First-principles data

When a-In-Al-Zn-O (In:Al:Zn = 3:1:2) containing an H_i defect (independent structural model 3 with 154 atoms) is calculated with HSE06 (relaxed in HSE06) + transition-state theory with r2SCAN prefactors (remark: a learned potential made the glass; the activation energy is too high, to judge by measurements on In-Ga-Zn oxides), the log10 of the defect's diffusivity in cm²/s (charge +1, at 100 °C) is -20.1, the log10 of the defect's diffusivity in cm²/s (charge +1, at 200 °C) is -16.1, the log10 of the defect's diffusivity in cm²/s (charge +1, at 300 °C) is -13.4 and the log10 of the defect's diffusivity in cm²/s (charge +1, at 400 °C) is -11.5.
We ran HISS + transition-state theory with r2SCAN prefactors on a-Ga-Zn-O (Ga:Zn = 2:1) containing an H_i defect (independent structural model 1 with 168 atoms) (remark: a learned potential made the glass; the activation energy is too high, to judge by measurements) and found that its log10 of the defect's diffusivity in cm²/s (at 100 °C, Fermi level at the conduction band minimum, with trapping at charge -1) is -26.4, its log10 of the defect's diffusivity in cm²/s (at 200 °C, Fermi level at the conduction band minimum, with trapping at charge -1) is -20.8, its log10 of the defect's diffusivity in cm²/s (at 300 °C, Fermi level at the conduction band minimum, with trapping at charge -1) is -17.2 and its log10 of the defect's diffusivity in cm²/s (at 400 °C, Fermi level at the conduction band minimum, with trapping at charge -1) is -14.7.
We ran HSE06 + transition-state theory with r2SCAN prefactors on interstitial H in amorphous In-Ga oxide (In:Ga = 1:2) (180-atom sample no. 1) (remark: a learned potential made the glass; the activation energy is too high, to judge by measurements) and found that its log10 of the defect's diffusivity in cm²/s (charge +1, at 100 °C) is -19.1, its log10 of the defect's diffusivity in cm²/s (charge +1, at 200 °C) is -15.5, its log10 of the defect's diffusivity in cm²/s (charge +1, at 300 °C) is -13.1 and its log10 of the defect's diffusivity in cm²/s (charge +1, at 400 °C) is -11.4.
We ran HSE06 (relaxed in HSE06) + transition-state theory with r2SCAN prefactors on a-In-Ga-Zn-O (In:Ga:Zn = 5:1:6) containing an H_i defect (independent structural model 6 with 162 atoms) (remark: a learned potential made the glass; the activation energy is too high, to judge by measurements) and found that its log10 of the defect's diffusivity in cm²/s (charge +1, at 100 °C) is -13.8, its log10 of the defect's diffusivity in cm²/s (charge +1, at 200 °C) is -11.3, its log10 of the defect's diffusivity in cm²/s (charge +1, at 300 °C) is -9.7 and its log10 of the defect's diffusivity in cm²/s (charge +1, at 400 °C) is -8.6.
When interstitial H in amorphous InGaZnO4 (cooled at 270 K/ps) (168-atom sample no. 1) is calculated with HSE06 (relaxed in HSE06) + transition-state theory with r2SCAN prefactors (remark: a learned potential made the glass; the activation energy is too high, to judge by measurements), the log10 of the defect's diffusivity in cm²/s (charge +1, at 100 °C) is -18.7.
We ran HISS + transition-state theory with r2SCAN prefactors on an interstitial H atom in amorphous InGaSnZnO of composition In:Ga:Sn:Zn = 2:1:1:2 (mean of the samples) (remark: a learned potential made the glass; the activation energy is too high, to judge by measurements on In-Ga-Zn oxides) and found that its log10 of the defect's diffusivity in cm²/s (at 100 °C, Fermi level at the conduction band minimum, with trapping at charge -1) is -20.3, its log10 of the defect's diffusivity in cm²/s (at 200 °C, Fermi level at the conduction band minimum, with trapping at charge -1) is -16.2, its log10 of the defect's diffusivity in cm²/s (at 300 °C, Fermi level at the conduction band minimum, with trapping at charge -1) is -13.5 and its log10 of the defect's diffusivity in cm²/s (at 400 °C, Fermi level at the conduction band minimum, with trapping at charge -1) is -11.7.
We ran DD-PBE0 + transition-state theory with r2SCAN prefactors on a-In-Ga-Zn-O (In:Ga:Zn = 2:1:2) containing an H_i defect (independent structural model 5 with 161 atoms) (remark: a learned potential made the glass; the activation energy is too high, to judge by measurements) and found that its log10 of the defect's diffusivity in cm²/s (charge +1, at 100 °C) is -20.0, its log10 of the defect's diffusivity in cm²/s (charge +1, at 200 °C) is -16.1 and its log10 of the defect's diffusivity in cm²/s (charge +1, at 300 °C) is -13.5.
When oxygen vacancy in amorphous indium–zinc oxide (In:Zn atomic ratio 1:3) (mean of the samples) is calculated with DD-PBE0 + transition-state theory with r2SCAN prefactors (remark: a learned potential made the glass; not checked against measurements), the log10 of the defect's diffusivity in cm²/s (at 100 °C, Fermi level at the conduction band minimum, with trapping at charge 0) is -20.5, the log10 of the defect's diffusivity in cm²/s (at 200 °C, Fermi level at the conduction band minimum, with trapping at charge 0) is -16.3, the log10 of the defect's diffusivity in cm²/s (at 300 °C, Fermi level at the conduction band minimum, with trapping at charge 0) is -13.6 and the log10 of the defect's diffusivity in cm²/s (at 400 °C, Fermi level at the conduction band minimum, with trapping at charge 0) is -11.8.